Relaxed structures from a DFT study of interstitial Be at the threading screw (c-type) dislocation in GaN (P63mc)

They can include metastable forms and reference structures, such as a clean host or a free molecule. Learned potentials proposed many of the starting structures, and made any amorphous part.

The defect in the dipole's cell (BeGa336N336, charge -2), relaxed in r2SCAN:
673
Lattice="17.5781 -19.2567 2.5678 20.6375 19.2567 -2.5087 0 0 10.3674" pbc="T T T"
N 15.42 13.264 -1.377
N 16.979 10.522 -1.331
N 23.315 10.568 -1.304
N 24.905 13.327 -1.291
N 20.146 10.55 -1.239
N 18.569 13.302 -1.179
N 21.736 13.322 -1.157
N 23.313 16.089 -0.987
Ga 13.747 8.697 -0.91
Ga 26.52 8.729 -0.891
N 20.152 16.075 -0.94
Ga 15.361 11.429 -0.786
Ga 15.336 5.949 -0.655
Ga 24.9 6.005 -0.686
Ga 16.942 8.695 -0.677
Ga 23.323 8.735 -0.669
Ga 24.93 11.475 -0.732
Ga 20.133 8.716 -0.596
Ga 18.544 11.452 -0.61
Ga 21.736 11.47 -0.594
Ga 16.961 14.191 -0.556
Ga 18.532 5.962 -0.509
Ga 21.719 5.981 -0.517
Ga 20.145 14.207 -0.452
Ga 23.334 14.219 -0.506
Ga 23.295 3.245 -0.359
N 4.257 3.245 -0.253
Ga 16.939 3.214 -0.328
Ga 20.123 3.226 -0.284
Ga 18.562 16.95 -0.23
Ga 21.731 16.962 -0.219
Ga 12.194 0.463 0.023
Ga 15.37 0.466 -0.009
Ga 18.543 0.469 -0.001
Ga 21.699 0.482 0
N 32.816 3.203 0.009
N 7.497 3.235 0.053
N 9.265 0.386 0.231
Ga 2.645 2.29 0.232
Ga 23.367 -2.267 0.369
Ga 5.835 2.289 0.351
Ga 34.472 2.26 0.389
N 28.295 -3.163 0.533
Ga 13.82 -2.287 0.479
N 9.051 5.958 0.501
N 31.224 5.952 0.473
Ga 26.569 -2.25 0.609
Ga 31.252 2.232 0.672
N 29.549 3.185 0.659
N 10.617 8.71 0.7
N 29.658 8.728 0.732
Ga 24.974 -5.019 0.783
N 8.951 -3.152 0.774
N 10.736 3.221 0.801
Ga 32.871 5.01 0.846
N 7.435 -5.93 0.918
Ga 12.242 -5.028 0.905
Ga 10.634 -2.245 0.936
Ga 9.052 2.387 0.864
Ga 7.396 5.035 0.87
N 28.054 5.973 0.923
N 12.218 5.95 0.972
N 13.789 8.7 1.046
Ga 10.651 -7.777 1.139
Ga 26.567 -7.778 1.086
N 26.482 8.737 1.065
Ga 28.157 -5.004 1.207
N 31.507 -3.26 1.175
Ga 8.984 7.784 1.152
N 15.396 11.43 1.167
N 24.901 11.499 1.223
N 5.824 -3.168 1.316
N 26.378 3.291 1.314
Ga 29.698 5.011 1.308
N 15.363 5.924 1.301
N 24.859 6.002 1.267
N 16.961 8.686 1.276
N 23.297 8.74 1.284
N 18.555 11.463 1.343
Ga 9.067 -4.989 1.361
Be 29.051 0.063 1.4
N 13.793 3.14 1.438
Ga 10.58 5.028 1.389
N 18.538 5.937 1.445
N 21.706 5.961 1.436
N 20.13 8.712 1.357
N 21.723 11.486 1.359
N 16.985 14.216 1.398
N 23.316 14.253 1.449
Ga 7.481 -7.775 1.496
Ga 29.74 -7.795 1.461
N 34.58 -3.195 1.538
N 27.649 0.604 1.548
Ga 12.159 7.79 1.541
Ga 28.114 7.806 1.54
N 20.146 14.236 1.502
Ga 29.912 -2.371 1.647
N 16.955 3.169 1.628
N 23.274 3.207 1.594
Ga 31.375 -5.097 1.713
N 7.171 -0.375 1.663
N 20.121 3.187 1.67
Ga 13.754 10.538 1.657
Ga 26.525 10.568 1.714
N 18.562 16.99 1.725
N 21.727 17.002 1.736
Ga 5.885 -5.034 1.785
N 4.186 -0.392 1.806
Ga 27.975 2.417 1.85
Ga 26.484 5.126 1.813
Ga 15.341 7.784 1.844
Ga 24.914 7.839 1.846
Ga 7.406 -2.256 1.889
N 1.068 -0.413 1.856
N 33.098 -0.402 1.871
N 36.164 -0.423 1.924
N 15.396 0.395 1.946
N 24.813 0.431 1.917
Ga 13.744 5.028 1.87
Ga 16.954 10.521 1.902
Ga 23.331 10.57 1.928
Ga 15.382 13.242 1.862
Ga 24.936 13.318 1.938
N 12.243 0.287 1.979
N 18.553 0.42 1.954
N 21.7 0.432 1.954
Ga 18.539 7.791 1.999
Ga 21.729 7.813 1.999
Ga 20.141 10.549 1.992
N 30.227 -0.509 2.086
Ga 12.223 2.219 2.054
Ga 16.937 5.043 2.097
Ga 23.312 5.077 2.073
Ga 18.553 13.284 2.052
Ga 21.741 13.304 2.075
Ga 4.266 -2.281 2.19
Ga 32.985 -2.304 2.178
Ga 24.875 2.334 2.246
N 2.636 2.354 2.188
Ga 20.128 5.056 2.158
Ga 23.335 16.056 2.241
N 15.413 -16.029 2.308
N 18.624 -16.019 2.251
N 17.002 -2.341 2.274
N 20.185 -2.33 2.253
N 23.374 -2.326 2.326
Ga 8.811 0.347 2.307
Ga 15.367 2.288 2.316
N 34.489 2.344 2.35
N 5.812 2.382 2.3
Ga 20.143 16.04 2.29
N 13.83 -2.366 2.431
Ga 18.54 2.301 2.392
Ga 21.713 2.314 2.382
N 17.008 -13.29 2.502
N 20.218 -13.281 2.509
N 18.604 -5.077 2.48
N 21.799 -5.069 2.529
N 18.609 -10.55 2.605
N 17.007 -7.818 2.628
N 20.208 -7.81 2.615
N 15.413 -5.087 2.581
N 26.597 -2.306 2.577
Ga 2.632 0.465 2.592
Ga 5.733 0.476 2.584
N 31.296 2.379 2.638
N 13.793 -13.297 2.653
N 23.428 -13.284 2.689
N 15.403 -10.558 2.682
N 21.816 -10.544 2.683
N 24.997 -5.051 2.738
Ga 16.981 -0.457 2.696
Ga 20.136 -0.448 2.694
Ga 23.276 -0.434 2.71
Ga 26.402 -0.383 2.71
Ga 34.617 0.445 2.701
Ga 37.718 0.456 2.674
Ga 17.031 -16.973 2.804
N 13.81 -7.823 2.793
N 23.409 -7.8 2.756
Ga 13.834 -0.464 2.753
Ga 31.669 0.521 2.768
N 8.963 2.271 2.819
N 7.425 5.065 2.823
N 32.86 5.083 2.801
N 12.198 -10.547 2.908
N 25.014 -10.546 2.917
N 12.23 -5.096 2.857
N 10.678 -2.424 2.896
N 26.596 -7.798 3.042
Ga 18.599 -3.207 2.973
Ga 21.777 -3.196 3.006
Ga 4.214 3.217 2.975
Ga 15.423 -14.229 3.125
Ga 18.614 -14.22 3.059
Ga 21.799 -14.217 3.146
N 10.61 -7.777 3.096
Ga 15.434 -3.217 3.064
Ga 10.717 -0.537 3.108
N 9.03 7.774 3.109
Ga 17.017 -11.473 3.236
Ga 20.203 -11.465 3.239
Ga 17.02 -5.967 3.201
Ga 20.199 -5.956 3.179
N 28.182 -5.071 3.161
Ga 24.97 -3.161 3.169
Ga 32.91 3.209 3.226
Ga 15.427 -8.726 3.34
Ga 18.611 -8.715 3.255
Ga 21.794 -8.706 3.323
Ga 23.38 -5.941 3.309
N 9.012 -4.996 3.322
Ga 7.382 3.184 3.267
N 29.64 5.02 3.267
Ga 13.827 -11.478 3.386
Ga 23.385 -11.465 3.402
N 29.783 -7.796 3.417
Ga 13.849 -5.981 3.381
Ga 12.299 -3.245 3.363
N 10.626 4.979 3.35
Ga 24.97 -8.709 3.541
N 7.436 -7.756 3.453
N 12.202 7.759 3.499
N 28.069 7.792 3.497
Ga 12.237 -8.715 3.568
Ga 26.542 -5.954 3.614
N 29.889 -2.589 3.567
N 13.789 10.535 3.613
Ga 10.648 -11.48 3.678
Ga 10.655 -5.94 3.725
N 31.43 -5.114 3.662
N 5.85 -4.981 3.743
Ga 28.143 -3.244 3.734
Ga 8.98 5.932 3.726
Ga 31.292 5.935 3.697
N 26.49 10.563 3.67
N 7.434 -2.172 3.848
N 27.959 2.282 3.791
N 13.791 4.989 3.827
N 26.45 5.063 3.766
N 15.373 7.768 3.799
N 24.889 7.815 3.799
N 15.383 13.302 3.813
Ga 9.065 -8.7 3.899
Ga 28.146 -8.71 3.878
Ga 29.656 3.184 3.862
Ga 10.571 8.706 3.928
N 16.967 10.537 3.855
N 20.14 10.555 3.945
N 23.313 10.568 3.881
N 24.902 13.327 3.894
Ga 9.083 -3.169 3.98
Ga 29.821 -0.709 4.046
N 12.24 2.176 3.999
Ga 10.566 3.143 3.997
N 23.293 5.049 4.026
N 18.549 7.782 3.952
N 21.72 7.801 3.952
Ga 29.704 8.712 3.959
N 18.554 13.312 4.006
N 21.729 13.325 4.028
Ga 29.743 -5.963 4.051
Ga 7.483 -5.934 4.146
N 32.988 -2.284 4.128
N 4.265 -2.232 4.146
N 16.959 5.014 4.051
N 20.129 5.031 4.111
N 24.853 2.294 4.2
Ga 12.151 5.936 4.2
Ga 28.111 5.963 4.152
N 20.13 16.082 4.245
N 23.303 16.092 4.197
N 15.375 2.246 4.27
N 18.544 2.265 4.345
N 21.709 2.277 4.336
Ga 13.746 8.703 4.273
Ga 26.523 8.725 4.293
Ga 31.398 -3.333 4.443
Ga 15.346 11.452 4.397
Ga 5.905 -3.178 4.542
N 2.664 0.504 4.544
N 5.859 0.538 4.516
Ga 26.486 3.262 4.547
Ga 15.337 5.952 4.528
Ga 24.909 5.997 4.501
Ga 16.938 8.703 4.506
Ga 23.324 8.733 4.516
Ga 24.929 11.475 4.452
N 20.135 -0.485 4.648
N 37.703 0.493 4.627
Ga 20.131 8.719 4.588
Ga 18.538 11.459 4.574
Ga 21.733 11.472 4.591
Ga 16.943 14.207 4.627
N 13.769 -0.514 4.709
N 16.962 -0.495 4.65
N 23.286 -0.48 4.662
N 26.389 -0.453 4.674
N 31.371 0.405 4.703
N 34.538 0.478 4.656
Ga 13.736 3.201 4.662
Ga 18.532 5.965 4.675
Ga 21.721 5.983 4.667
Ga 20.136 14.212 4.733
Ga 23.33 14.221 4.678
N 17.034 -16.915 4.761
Ga 34.538 -3.237 4.761
Ga 28.041 0.48 4.839
Ga 23.306 3.249 4.823
N 18.587 -3.232 4.927
Ga 7.513 -0.406 4.902
N 4.258 3.246 4.932
Ga 16.941 3.215 4.856
Ga 20.127 3.227 4.9
N 18.615 -14.17 5.014
N 15.386 -3.239 5.019
N 21.789 -3.225 4.962
Ga 4.274 -0.449 5.042
Ga 18.531 16.954 4.957
Ga 21.718 16.964 4.965
N 15.418 -14.174 5.08
N 21.808 -14.162 5.099
N 20.206 -5.966 5.133
N 24.999 -3.217 5.131
Ga 1.081 -0.462 5.09
Ga 32.949 -0.52 5.131
N 10.464 -0.41 5.088
Ga 24.853 0.527 5.14
N 17.011 -11.44 5.19
N 20.212 -11.435 5.192
N 18.609 -8.704 5.208
N 17.001 -5.972 5.154
Ga 36.123 -0.479 5.164
Ga 12.194 0.463 5.207
Ga 15.372 0.467 5.175
Ga 18.548 0.471 5.184
Ga 21.713 0.485 5.186
N 7.497 3.236 5.237
N 32.834 3.211 5.186
N 13.808 -11.444 5.34
N 15.404 -8.709 5.294
N 21.814 -8.702 5.277
N 13.793 -5.97 5.337
N 23.413 -5.961 5.266
N 12.164 -3.212 5.325
N 23.413 -11.444 5.357
N 9.265 0.386 5.416
Ga 2.646 2.291 5.417
Ga 15.447 -16.051 5.535
Ga 18.622 -16.044 5.48
N 12.199 -8.709 5.524
N 25.015 -8.711 5.498
Ga 16.996 -2.287 5.503
Ga 20.18 -2.28 5.482
Ga 5.835 2.289 5.535
N 10.608 -11.47 5.635
N 26.615 -5.95 5.575
Ga 23.365 -2.262 5.552
Ga 34.48 2.262 5.572
Ga 17.021 -13.299 5.732
Ga 20.202 -13.292 5.739
N 10.591 -5.942 5.684
Ga 18.603 -5.038 5.711
N 28.236 -3.165 5.696
Ga 13.82 -2.287 5.663
N 9.052 5.959 5.685
N 31.233 5.955 5.656
Ga 18.61 -10.544 5.836
N 28.196 -8.72 5.835
Ga 20.202 -7.787 5.845
Ga 15.421 -5.043 5.811
Ga 21.789 -5.029 5.759
Ga 26.545 -2.248 5.778
Ga 31.278 2.222 5.829
N 29.597 3.191 5.819
Ga 13.841 -13.301 5.88
Ga 23.382 -13.297 5.917
Ga 15.425 -10.549 5.913
Ga 21.795 -10.539 5.913
N 9.021 -8.705 5.855
Ga 17.016 -7.795 5.859
N 10.619 8.712 5.884
N 29.658 8.724 5.916
Ga 13.83 -7.797 6.023
Ga 23.387 -7.782 5.985
N 29.786 -5.945 6.01
Ga 24.971 -5.013 5.968
N 8.949 -3.151 5.959
Ga 9.053 2.387 6.048
N 10.737 3.221 5.986
Ga 32.877 5.008 6.033
Ga 12.238 -10.553 6.135
Ga 24.979 -10.547 6.146
N 7.433 -5.93 6.102
Ga 12.241 -5.028 6.089
Ga 10.633 -2.246 6.12
Ga 7.397 5.036 6.054
N 28.067 5.957 6.108
N 12.219 5.951 6.156
N 13.791 8.701 6.229
N 26.486 8.728 6.248
Ga 10.651 -7.777 6.323
Ga 26.565 -7.775 6.271
Ga 8.985 7.785 6.335
N 15.393 11.441 6.348
Ga 28.144 -4.987 6.389
N 31.372 -3.16 6.378
N 24.903 11.495 6.407
Ga 9.066 -4.989 6.546
N 5.82 -3.167 6.5
N 26.47 3.183 6.499
Ga 29.714 5.001 6.49
N 15.366 5.924 6.484
N 24.889 5.963 6.454
N 16.961 8.688 6.459
N 20.134 8.709 6.541
N 23.308 8.726 6.469
N 18.556 11.464 6.526
N 21.727 11.481 6.543
Ga 29.736 -7.783 6.641
N 13.796 3.14 6.622
Ga 10.58 5.028 6.573
N 18.542 5.936 6.629
N 21.717 5.952 6.621
N 16.987 14.223 6.58
N 23.317 14.251 6.632
Ga 7.481 -7.775 6.68
N 34.532 -3.174 6.718
Ga 12.161 7.79 6.724
Ga 28.116 7.795 6.723
N 20.147 14.236 6.685
Ga 29.724 -2.19 6.763
N 7.168 -0.375 6.847
N 16.961 3.168 6.812
N 23.311 3.189 6.78
Ga 13.757 10.538 6.841
Ga 31.326 -5.037 6.892
N 28.212 0.36 6.855
N 20.136 3.182 6.854
Ga 26.526 10.562 6.897
N 18.568 16.993 6.908
N 21.73 17.001 6.918
Ga 5.883 -5.034 6.969
N 1.043 -0.411 7.042
N 4.176 -0.392 6.991
Ga 28.112 2.299 6.971
Ga 26.519 5.061 6.982
Ga 15.343 7.784 7.028
Ga 24.926 7.815 7.026
Ga 15.379 13.255 7.039
Ga 7.404 -2.256 7.073
N 32.912 -0.388 7.087
N 36.095 -0.415 7.117
N 15.402 0.394 7.13
N 18.569 0.419 7.138
N 21.744 0.426 7.14
N 24.924 0.419 7.094
Ga 13.745 5.028 7.053
Ga 16.953 10.525 7.083
Ga 23.335 10.562 7.11
Ga 24.937 13.315 7.122
N 12.246 0.286 7.162
Ga 12.225 2.219 7.238
Ga 18.541 7.791 7.182
Ga 21.734 7.807 7.183
Ga 20.142 10.546 7.176
Ga 18.553 13.284 7.235
N 29.485 -0.281 7.282
Ga 16.941 5.042 7.281
Ga 20.134 5.053 7.341
Ga 23.326 5.063 7.257
Ga 21.743 13.301 7.257
N 18.627 -16.019 7.435
Ga 4.26 -2.28 7.374
N 20.195 -2.33 7.437
Ga 32.918 -2.301 7.367
Ga 24.919 2.316 7.441
N 2.63 2.353 7.372
Ga 23.337 16.055 7.424
N 15.419 -16.027 7.491
N 17.007 -2.34 7.457
N 23.398 -2.328 7.511
Ga 8.809 0.346 7.492
Ga 15.371 2.288 7.5
N 34.46 2.343 7.53
N 5.809 2.382 7.483
Ga 20.147 16.04 7.473
N 13.832 -2.366 7.614
Ga 18.549 2.3 7.575
Ga 21.732 2.31 7.565
N 17.01 -13.288 7.686
N 20.219 -13.281 7.693
N 18.607 -5.075 7.664
N 21.804 -5.066 7.713
N 13.797 -13.295 7.837
N 18.61 -10.549 7.789
N 17.008 -7.817 7.811
N 20.21 -7.808 7.799
N 15.414 -5.086 7.764
N 26.632 -2.374 7.751
Ga 26.508 -0.462 7.835
Ga 2.618 0.464 7.776
Ga 5.728 0.476 7.768
N 31.244 2.407 7.818
N 23.429 -13.283 7.874
N 15.405 -10.556 7.866
N 21.817 -10.543 7.867
N 23.411 -7.799 7.939
N 25.003 -5.053 7.924
Ga 13.837 -0.464 7.937
Ga 16.989 -0.456 7.88
Ga 20.159 -0.448 7.876
Ga 23.335 -0.436 7.892
Ga 34.511 0.445 7.884
Ga 31.382 0.529 7.882
Ga 37.678 0.454 7.856
Ga 17.034 -16.972 7.989
N 13.811 -7.822 7.976
N 12.231 -5.096 8.041
N 8.961 2.271 8.002
N 7.424 5.064 8.007
N 32.85 5.071 7.99
N 12.2 -10.546 8.091
N 25.017 -10.543 8.102
N 10.679 -2.424 8.079
Ga 18.615 -14.219 8.244
N 26.603 -7.789 8.228
Ga 15.437 -3.216 8.247
Ga 18.605 -3.205 8.156
Ga 21.79 -3.192 8.189
Ga 4.21 3.216 8.159
Ga 15.425 -14.228 8.31
Ga 21.8 -14.216 8.33
N 10.61 -7.778 8.28
Ga 10.718 -0.537 8.291
N 9.03 7.773 8.293
Ga 17.018 -11.473 8.42
Ga 20.204 -11.464 8.423
Ga 18.612 -8.714 8.439
Ga 17.022 -5.966 8.385
Ga 20.202 -5.953 8.363
N 28.21 -5.051 8.353
Ga 24.992 -3.167 8.368
Ga 32.879 3.189 8.414
Ga 15.428 -8.725 8.524
Ga 21.796 -8.705 8.506
Ga 23.385 -5.941 8.493
N 9.012 -4.997 8.506
Ga 12.3 -3.245 8.546
Ga 7.38 3.183 8.45
N 10.625 4.978 8.534
N 29.625 5.023 8.455
Ga 13.829 -11.477 8.57
Ga 23.387 -11.463 8.586
N 7.436 -7.759 8.637
N 29.788 -7.793 8.599
Ga 13.85 -5.981 8.565
Ga 24.975 -8.704 8.724
N 29.936 -2.424 8.734
N 12.202 7.757 8.682
N 28.066 7.797 8.679
Ga 12.238 -8.714 8.752
Ga 26.558 -5.941 8.797
N 31.42 -5.08 8.84
N 13.794 10.526 8.798
Ga 10.65 -11.48 8.862
Ga 10.656 -5.941 8.908
N 5.851 -4.983 8.927
Ga 28.211 -3.226 8.924
N 27.909 2.299 8.933
N 26.441 5.07 8.935
Ga 8.979 5.931 8.909
Ga 31.285 5.932 8.881
N 26.49 10.565 8.852
N 7.434 -2.173 9.031
N 13.791 4.988 9.011
N 15.375 7.764 8.983
N 24.888 7.817 8.979
Ga 9.065 -8.703 9.082
Ga 28.15 -8.707 9.061
Ga 29.622 3.199 9.068
N 18.553 7.777 9.135
N 21.721 7.798 9.135
Ga 10.571 8.703 9.111
Ga 29.703 8.713 9.142
Ga 29.755 -5.966 9.24
Ga 9.084 -3.169 9.163
N 12.239 2.176 9.182
Ga 10.565 3.142 9.179
N 16.958 5.013 9.235
N 23.291 5.044 9.21
Ga 7.483 -5.936 9.329
N 33.011 -2.269 9.311
N 4.266 -2.233 9.329
N 20.128 5.028 9.294
Ga 28.1 5.973 9.335
Ga 29.691 -0.631 9.367
N 24.844 2.278 9.394
Ga 12.15 5.934 9.384
N 15.373 2.245 9.453
N 18.541 2.264 9.529
N 21.701 2.274 9.517
Ga 31.41 -3.296 9.605
Ga 5.906 -3.179 9.725
N 2.663 0.504 9.726
N 5.86 0.538 9.699
Ga 26.448 3.299 9.732
N 16.958 -0.496 9.833
N 20.126 -0.489 9.827
N 23.261 -0.49 9.838
N 26.302 -0.538 9.767
N 31.324 0.401 9.834
N 34.528 0.488 9.826
N 37.7 0.495 9.807
Ga 13.735 3.2 9.845
N 17.02 -16.916 9.945
Ga 34.546 -3.233 9.95
N 13.768 -0.515 9.892
Ga 27.785 0.617 9.964
N 18.587 -3.233 10.111
N 21.79 -3.229 10.145
Ga 7.513 -0.406 10.085
N 18.611 -14.173 10.198
N 15.386 -3.24 10.203
Ga 4.273 -0.449 10.225
N 15.412 -14.181 10.265
N 21.806 -14.163 10.283
N 17.001 -5.974 10.338
N 20.206 -5.967 10.317
N 25.012 -3.223 10.33
Ga 1.079 -0.461 10.27
Ga 32.927 -0.5 10.284
Ga 36.115 -0.473 10.337
N 10.464 -0.41 10.271
Ga 24.827 0.498 10.329
N 17.008 -11.444 10.374
N 20.211 -11.436 10.376
N 18.608 -8.706 10.392
N 23.414 -5.964 10.45
N 13.805 -11.449 10.524
N 23.412 -11.444 10.54
N 15.403 -8.711 10.477
N 21.814 -8.703 10.46
N 13.793 -5.971 10.521
N 12.164 -3.213 10.509
Ga 15.428 -16.061 10.719
Ga 18.613 -16.048 10.664
N 12.198 -8.711 10.708
N 25.016 -8.711 10.681
Ga 16.996 -2.288 10.686
Ga 20.18 -2.282 10.664
N 10.606 -11.473 10.819
N 26.624 -5.95 10.757
Ga 17.016 -13.304 10.915
Ga 20.199 -13.294 10.923
N 10.592 -5.942 10.867
Ga 18.603 -5.039 10.894
Ga 21.79 -5.031 10.942
Ga 18.608 -10.546 11.019
N 9.022 -8.705 11.038
N 28.198 -8.723 11.018
Ga 17.015 -7.796 11.042
Ga 20.201 -7.789 11.029
Ga 15.421 -5.044 10.995
Ga 13.833 -13.309 11.063
Ga 23.38 -13.298 11.1
Ga 15.423 -10.553 11.096
Ga 21.794 -10.541 11.097
Ga 13.83 -7.799 11.207
Ga 23.387 -7.784 11.169
N 29.804 -5.958 11.198
Ga 12.236 -10.555 11.318
Ga 24.979 -10.548 11.329
